rev-vdW-DF2 run on the reaction CH3OH* → CH3O* + H* on Ru(0001) precovered with 2.9 PF3 per nm², 1.02 nm² cell (remark: this method missed its lab check on clean surfaces' barriers; any barrier to entering the layer is left out) finished: energy of the transition state relative to the gas-phase reactant = -0.01 eV